## the reaction MoO2F* → MoO2* + F* on Mo(110) precovered with 7.1 C per nm², 1.12 nm² cell
RPBE//rev-vdW-DF2 results
remark: the surface itself rearranges; the layer has a lower arrangement that the search missed; the barrier may be too high, as the path starts above the reactants' lowest state; the search may have missed a lower arrangement of the layer; may include a further rebuilding of the surface; DFT didn't follow the whole path
activation energy (E_a) relative to the adsorbed reactant state: 0.92 eV

## surface reaction Ta(NH2)Cl4(ads) → Ta(HCl)(NH)Cl3(ads) on N-terminated ε-TaN(10-11)
rev-vdW-DF2 results
remark: this method missed its lab check; a bond is so stretched that an adsorbate may be little more than its pieces; the barrier may be far too high, as the path may not begin at the reactant's lowest pose
activation energy (E_a) relative to the adsorbed reactant state: 1.71 eV

## decomposition of adsorbed AlCp(N(CH3)2)2 to adsorbed AlCp(N(CH3)2) and adsorbed N(CH3)2 on the Al/Co-terminated (110) surface of CoAl
RPBE//rev-vdW-DF2 results
remark: the program warned about an electronic state
activation energy (E_a) relative to the adsorbed reactant state: 0.61 eV

## the reaction Rh(CH3)(PF3)2* → Rh(PF3)2* + CH3* on Al/Rh-terminated RhAl(110)
RPBE//rev-vdW-DF2 results
activation energy (E_a) relative to the adsorbed reactant state: 0.15 eV

## surface reaction BH3_ads → BH2_ads + H_ads on single-crystal Rh(211)
r2SCAN+rVV10//rev-vdW-DF2 results
remark: the same calculation in rev-vdW-DF2 missed its lab check; the slab's lower magnetic state isn't used
activation energy (E_a) relative to the adsorbed reactant state: 0.23 eV
transition-state energy referenced to the vapor-phase reactant: -2.83 eV

## the reaction CoH(PF3)2* → Co(PF3)2* + H* on Co(0001)
RPBE//rev-vdW-DF2 results
activation energy (E_a) relative to the adsorbed reactant state: 0.53 eV

## the reaction cyclo[CCH2CH2CHCCH2CH2CH]* → cyclo[CCH2CH2CHCCHCH2CH]* + H* on Ir(111)
rev-vdW-DF2 results
remark: this method missed its lab check
activation energy (E_a) relative to the adsorbed reactant state: 0.32 eV

## Ru(CH2CHCH)(a) → Ru(a) + CH2CHCH(a) on the (0001) face of ruthenium
optB88-vdW//rev-vdW-DF2 results
remark: the same calculation in rev-vdW-DF2 missed its lab check
activation energy (E_a) relative to the adsorbed reactant state: 0.26 eV

## reaction Ir(cod)* → Ir(cyclo[CCH2CH2CHCHCH2CH2CH])* + H* on Si-terminated IrSi(011) (axes b < a < c), cod: 1,5-cyclooctadiene
rev-vdW-DF2 results
remark: this method missed its lab check
activation energy (E_a) relative to the adsorbed reactant state: 1.41 eV

## the reaction CH3C(C)CH* → CH3CC* + CH* on Al/Ni-terminated NiAl(110)
optB88-vdW//rev-vdW-DF2 results
remark: the same calculation in rev-vdW-DF2 missed its lab check
activation energy (E_a) relative to the adsorbed reactant state: 1.17 eV

## the reaction SiH* → H* + Si* on Si-terminated Mo5Si3(110)
rev-vdW-DF2 results
remark: this method missed its lab check
activation energy (E_a) relative to the adsorbed reactant state: 0.35 eV

## reaction Ti(N(CH3)2)2Cl2* → Ti(N(CH3)2)2Cl* + Cl* on Al-terminated Al3Ti(110)
RPBE//rev-vdW-DF2 results
activation energy (E_a) relative to the adsorbed reactant state: 0.40 eV
transition-state energy referenced to the vapor-phase reactant: 0.23 eV

## AlH2I* dissociation to AlHI* + H* on the Al3Sc(111) surface exposing both Al and Sc
optB88-vdW//rev-vdW-DF2 results
remark: the same calculation in rev-vdW-DF2 missed its lab check
activation energy (E_a) relative to the adsorbed reactant state: 0.04 eV
transition-state energy referenced to the vapor-phase reactant: -1.84 eV

## the reaction CH3CHO* → CH3CO* + H* on Ni/Si-terminated NiSi(111)
optB88-vdW//rev-vdW-DF2 results
remark: the same calculation in rev-vdW-DF2 missed its lab check
activation energy (E_a) relative to the adsorbed reactant state: 0.79 eV
transition-state energy referenced to the vapor-phase reactant: -1.28 eV

## the reaction CNH2* → CNH* + H* on Si-terminated ZrSi2(021) (axes c < a < b)
rev-vdW-DF2 results
remark: this method missed its lab check
activation energy (E_a) relative to the adsorbed reactant state: 0.83 eV

## the reaction AlCl3F* → AlCl3* + F* on Al/Ir-terminated IrAl(110)
rev-vdW-DF2 results
remark: this method missed its lab check; a lower path, on which other bonds change too, may exist; only an estimate, as no saddle converged
activation energy (E_a) relative to the adsorbed reactant state: 0.94 eV